Simulation summary

At the DD-PBE0 on HSE06 geometries level, an As substitutional on Si (As_Si) in alpha-quartz SiO2 (P3221) (charge 0, spin 1/2, about C2 symmetry, nucleus: Si with 4 O at 1.60 to 1.62 Å, 4.55 Å from the atom with the most spin, mean of 2 alike) (remark: this charge is never the stable one) shows a net spin on the atom (in its Voronoi cell) of 0.000 electrons.

At the harmonic transition-state theory on optB88-vdW//rev-vdW-DF2 level, the reaction Mo((CH3)3CN)2(N(CH3)2)2* → Mo((CH3)3CN)2(CH3NCH2)(N(CH3)2)* + H* on Mo(110) precovered with 2.3 (CH3)3CN per nm² (slab cell with a surface area of 1.75 nm²) (remark: the same calculation in rev-vdW-DF2 missed its lab check on clean surfaces' barriers; may be too fast, as any rise to the separated fragments isn't counted) shows a log10 of the forward rate constant in s⁻¹ (200 °C) of 8.8, a log10 of the forward rate constant in s⁻¹ (300 °C) of 9.4, a log10 of the forward rate constant in s⁻¹ (400 °C) of 9.8 and a log10 of the reaction probability per collision from the gas (300 °C, if the layer doesn't block it) of -0.2.

At the PBEsol (partly with r2SCAN force constants) + T-matrix and Boltzmann transport level, B in an interstitial position (B_i) in zincblende GaAs (q = +1, defect density 1×10²⁰ cm⁻³, without phonon-carrier scattering) (remark: the same calculation in r2SCAN missed its lab check on dopants that give free carriers; the defect's scattering is probably a little low; from a small supercell, whose images affect the defect strongly) shows a lattice thermal conductivity at 300 K (with only the defect's force-constant change, as if it had no mass) of 18.8 W/(m K).

According to r²SCAN, interstitial hydrogen in amorphous indium zinc oxide (In:Zn = 1:5) (q = +1, H attached to an O that binds Zn at 1.99 Å, 2.04 Å and 2.10 Å, with the second-nearest O 2.38 Å from H) (remark: a learned potential made the glass; this method's wavenumbers just missed their lab check) has a harmonic O-H stretch wavenumber of 3726 cm-1, a O-H bond length of 0.966 Å and a Bader charge of H of 0.55 e.

At the TASK level, an As vacancy near the interface of Al2O3 on cation-terminated In0.5Ga0.5As(001) (within the In0.5Ga0.5As layer, 4.8 Å from its lower (001) face (cation-terminated) adjoining Al2O3 at interface 2, first shell 2 Ga + 2 In) (remark: one site in one model; one charge is only metastable; the defect moves or rebonds away from this site; not converged with the cell's size; the same calculation in HSE06 missed its lab check) shows a transition level above valence band of In0.5Ga0.5As (-1/-3) of 1.14 eV.

According to GGA-PBEsol, the polar Pca2₁ phase of ZrO2 with 6.25 cat.% Al and compensating vacancies on 1.56% of O sites ((111) thin film under -1% biaxial strain, one quasirandom Zr30Al2O63 supercell) (remark: not checked against measurements; the polar phase is strongly distorted) has a lattice constant a of 5.226 Å, a lattice constant b of 5.026 Å and a lattice constant c of 5.037 Å.

According to r²SCAN, heavily B-doped 4H-SiC (P6_3mc) with 6.25% substitution on the C sublattice (3.0×10²¹ cm⁻³) (uncharged dopants in a regular array, each on a quasi-cubic site next to 4 silicon atoms, r2SCAN lattice as before doping, 3m symmetry at the dopant, SOC ignored) (remark: not checked against measurements; another form is close in energy, and other methods may prefer it; its carriers are neither clearly free nor bound) has a magnetic moment per dopant of 0.48 μB, a magnetic moment on B of 0.11 μB and a magnetic moment on B's neighbors of 0.07 μB.

At the PBE0-D3(BJ)//ωB97X-D3(BJ) level, the reactant-side complex (gas-phase ligand exchange, AlH(CH3)2 + Zn(C2H5)2 → AlH(C2H5)(CH3) + Zn(C2H5)(CH3)) (singlet state) (remark: not checked against measurements) shows an enthalpy at 298 K relative to the separated reactants of -93.3 kJ/mol.

According to a collision-limit estimate on PBE0-D3(BJ), the gas-phase reaction RhI3 → RhI2 + I (remark: not checked against measurements; a ground state's spin is unsure) has a log10 of an upper bound on the high-pressure rate constant in s⁻¹ (200 °C) of -1.4, a log10 of an upper bound on the high-pressure rate constant in s⁻¹ (300 °C) of 1.7 and a log10 of an upper bound on the high-pressure rate constant in s⁻¹ (400 °C) of 3.9.

According to ωB97M-V/SMD//B3LYP-D4, Si(CH3)2(OH)-CH3 in an aqueous medium (starting structure, before any attack on the bond at the dash) has a Si-C Wiberg bond order (bond to the leaving group) of 0.82, an intrinsic atomic orbital charge on the central Si of 1.61 e, an intrinsic atomic orbital charge on the leaving C of -0.92 e, a HOMO energy of -10.185 eV and a LUMO energy (may be a diffuse state) of 0.965 eV.

At the HSE06 (partly with r2SCAN force constants) + T-matrix and Boltzmann transport level, Sc on In's site in bixbyite In2O3 (Ia-3) (C2-symmetric In site, neutral, 1e20 defects/cm³) (remark: the same calculation in r2SCAN missed its lab check) shows a mean phonon-defect scattering rate (0.5 THz) of 0.0056 ns⁻¹, a mean phonon-defect scattering rate (1 THz) of 0.085 ns⁻¹, a mean phonon-defect scattering rate (1.5 THz) of 0.42 ns⁻¹, a mean phonon-defect scattering rate (2 THz) of 1.3 ns⁻¹, a mean phonon-defect scattering rate (3 THz) of 8.6 ns⁻¹ and a mean phonon-defect scattering rate (4 THz) of 27 ns⁻¹.

According to r2SCAN+rVV10, a free-standing (010) film of 6 cation layers cut from polar orthorhombic (Pca21) Hf0.5Zr0.5O2 (polar axis c, Hf and Zr in alternate planes, with 2 HCl taken up on each face per 27 Å² cell) (remark: not checked against measurements) has a mean bond length of Cl bound to 1 cation (at the surface) of 2.40 Å, a mean Bader charge of Cl bound to 1 cation (at the surface) of -0.63 e, a mean bond length of O bound to 4 cations (at the surface) of 2.18 Å, a mean Bader charge of O bound to 4 cations (at the surface) of -1.34 e, a mean bond length of OH bound to 2 cations (at the surface) of 2.16 Å and a mean Bader charge of OH bound to 2 cations (at the surface) of -0.67 e.

According to HSE06 ΔSCF on r2SCAN+rVV10 geometries, a Cl atom (bonded to Ti) of intact adsorbed TiCl4 on InGaZnO4 (amorphous, bare surface) (θ = 0.86 nm⁻²) (remark: its lab check passed, but had no case like this; one small patch, and a learned potential made the glass) has a core-level Cl 2p3/2 binding energy (from the vacuum level of the adsorbate-free surface, calibrated to one measured line) of 204.33 eV.

According to PBE0-D3(BJ), gaseous Ca(acac)2 (acac: acetylacetonato) has a Ca-O distance (centre to ligand) of 2.220 Å, an intrinsic atomic orbital charge on the central Ca of 1.81 e and a Bader charge on the central Ca of 1.67 e.

According to PBE0-D3(BJ), gaseous [BH2(OtBu)]2 has a dipole moment of 0.06 D, a HOMO energy of -6.90 eV, a theoretical HOMO-LUMO gap of 6.75 eV, a zero-point energy of 789.9 kJ/mol, a standard entropy at 298 K of 486 J/(mol K) and a harmonic wavenumber of the strongest infrared band of 1175 cm-1.

According to r2SCAN+rVV10, a pseudomorphic Co film on Au(110) (remark: this method missed its lab check on wetting; two layers have merged into one denser, buckled layer; includes a change of the substrate itself; a form with a torn or sheared substrate is lower; the reference is hcp Co, though this method puts fcc lower) has an energy per atom to add monolayer 2 from the unstrained bulk metal of 0.90 eV.

According to HSE06 + Boltzmann transport with a constant mean free path, AuTe2Cl (Cmcm) (after r2SCAN structural relaxation, unit cell with a < c < b) (remark: not checked against measurements; without dispersion, so weakly bound layers or chains may lie too far apart; its Fermi surface is small, so slight doping could change this greatly) has a transverse orbital magnetoresistance Δρ/ρ (averaged over three axes, with field times mean free path at 100 T nm) of 7.0 %, a transverse orbital magnetoresistance Δρ/ρ (averaged over three axes, with field times mean free path at 1000 T nm) of 340 %, a longitudinal orbital magnetoresistance Δρ/ρ (averaged over three axes, with field times mean free path at 100 T nm) of 2.2 % and a longitudinal orbital magnetoresistance Δρ/ρ (averaged over three axes, with field times mean free path at 1000 T nm) of 24 %.

According to HSE06-D3(BJ)//r2SCAN+rVV10, the reaction [C4H9S]* + HfCl4 → Cl* + [C4H9S]HfCl3* at a full inhibitor layer of butanethiol (bound by BuSH + OH* → C4H9S* + H2O; 3.1 per nm²), less one molecule per cell, on amorphous Ta2O5 with 4.7 OH per nm² (1.27 nm² cell) (remark: not checked against measurements; an unconfirmed saddle; one patch of a glass that a learned potential made; the slab has a lower form) has a transition-state energy (relative to the separated reactants) of -1.20 eV and an activation barrier (from the adsorbed state) of 0.85 eV.

At the RPBE level, a Cr substitutional on Al (Cr_Al) in AlNi (Pm-3m) (remark: not checked against measurements) shows a formation energy relative to that of Cr's most stable site (extreme Ni-rich limit, where a native defect costs no energy) of 0.00 eV, a formation energy relative to that of Cr's most stable site (extreme Al-rich limit, where a native defect costs no energy) of 0.74 eV and a formation energy relative to that of Cr's most stable site (chemical potentials midway between their two extremes) of 0.00 eV.

At the GGA-PBEsol level, the band of the antisymmetric As-H stretch of AsH2 bonded to Ge (one mode per cell) at the reacting site after the step AsH3(g) + H* → AsH2* + H2(g) (at a surface Ge atom) on (111) surface of germanium covered by hydrogen atoms (1.2 nm² per periodic cell) (remark: the product may have lower forms) shows a harmonic wavenumber of 2099 cm-1.

At the transition-state theory with Eckart tunneling on ωB97M-V//ωB97X-D3(BJ) level, the bimolecular gas-phase addition step NH3 + MoOCl3 → Mo(NH2)(OH)Cl3 (remark: not checked against measurements; may be far slower at low pressure; the pair may be trapped as a complex) shows a log10 of the reaction probability per collision (100 °C, high-pressure limit) of -18.9, a log10 of the reaction probability per collision (200 °C, high-pressure limit) of -16.2, a log10 of the reaction probability per collision (300 °C, high-pressure limit) of -14.3 and a log10 of the reaction probability per collision (400 °C, high-pressure limit) of -12.9.

According to r2SCAN+rVV10, RuCp2 adsorbed on Si(100)-(2×1), with one Cl on each dimer atom (undissociated, 0.85 molecules/nm²) has a deformation energy of the surface of 0.00 eV, a deformation energy of the adsorbate of 0.00 eV, an interaction energy of the deformed adsorbate and surface of -0.54 eV and a nonlocal dispersion term of the adsorption energy of -0.38 eV.

According to HSE06 on r2SCAN+rVV10 geometries, a freestanding polar orthorhombic (Pmn2_1) HfO2 (011) slab with 3 cation layers (3.4 × 5.1 × 3.8 Å cell setting, bare surfaces identified by the as-cleaved polarization direction) (remark: not checked against measurements; the film left that phase as it relaxed, and what it became depends on the search) has an excess energy per surface area (mean of both faces, relative to the crystal) of 0.900 J/m², an energy relative to the bulk monoclinic (P21/c) phase of 542.5 meV per cation and a vacuum level at the polarization's positive face minus that at its negative face of 0.00 eV.

According to PBE0-D3(BJ)//ωB97X-D3(BJ), the gas-phase dissociative electron attachment e⁻ + Zr(OMe)4(OH2) → Zr(OMe)3(OH2)⁻ + OCH3 (remark: not checked against measurements) has a thermochemical threshold energy at 0 K of 4.43 eV.

At the r2SCAN+rVV10//rev-vdW-DF2 level, the reaction TiI4* + SiI3* → TiI3* + SiI4* on Si-terminated TiSi(210) (axes b < c < a) (remark: this method puts whole depositions too far uphill; an adsorbate has partly split) shows a reaction energy (each species adsorbed separately) of 0.04 eV.

According to PBE0-D3(BJ)//ωB97X-D3(BJ), the gas-phase ion-pair formation e⁻ + SiH(OMe) → SiH⁻ + OCH3⁺ (rearranged) + e⁻ (remark: not checked against measurements) has a thermochemical threshold energy at 0 K of 10.43 eV.

At the r2SCAN on r2SCAN+rVV10 geometries level, a Ge atom (bonded to 4 O) of gaseous tetramethoxygermane (Ge(OMe)4) (molecule in isolation) shows a Bader charge of Ge (ground state) of 2.44 e and a Bader charge of Ge (with the core hole, counting its charge) of 2.71 e.

According to PBEsol at r2SCAN's lattice, the H–H complex (H_i–H_i) in wurtzite ZnO (charge 0, C3v symmetry, local vibrational mode: the highest of 3, mainly a stretch of H-H) has a harmonic wavenumber of 3948 cm-1.

According to scalar-relativistic LDA, the isolated neutral Mg–Pt diatomic system (lowest-energy state found, separate α and β spatial orbitals) (remark: unlike r2SCAN's) has a net number of unpaired spins (0.5 Å apart) of 0.00.

At the PBEsol on r2SCAN+rVV10 geometries level, rs-MgO (16-f.u. supercell, 4 Mg replaced with Be) (+1% biaxially strained (111) film modeled by one SQS, P1 space group, pseudocubic axes ordered a ≤ b ≤ c) (remark: not checked against measurements; for one orientation of the dopants) shows a mean Born effective charge of O along a of -1.94 e, a mean Born effective charge of O along b of -1.95 e and a mean Born effective charge of O along c of -1.94 e.

According to ωB97M-V//PBE0-D3(BJ), the gas-phase reaction BBr3 + H2O → BBr2(OH) + HBr (remark: not checked against measurements; the barrier from the reactants' complex may be much higher) has an activation enthalpy at 298 K (one step, from separated reactants) of 27.3 kJ/mol, a Gibbs energy of activation at 298 K and 1 bar (one step, from separated reactants) of 69 kJ/mol, a Gibbs energy of activation at 500 K and 1 bar (one step, from separated reactants) of 97 kJ/mol and a Gibbs energy of activation at 700 K and 1 bar (one step, from separated reactants) of 126 kJ/mol.

At the PBEsol ΔSCF on HSE06 geometries level, a Si atom (bonded to 3 O at 1.61 to 1.65 Å and 1 Si at 2.56 Å; 1.3 Å from the defect's centre; 1.5 Å into the amorphous SiO2 from the interface) at an O vacancy (charge 0; 0.2 Å into the amorphous SiO2 from the interface) in a stack of SiO2 on Si(001) (model 2) (remark: atoms' shifts narrowly missed their lab check; one small model of the interface; the frozen core made Si's shifts 12% too large in test molecules) shows a core-level Si 2p binding-energy shift (relative to the same atom without the defect) of -0.84 eV, an initial-state part of the Si 2p shift (relative to the same atom without the defect) of 0.14 eV and a final-state (screening) part of the Si 2p shift (relative to the same atom without the defect) of -0.98 eV.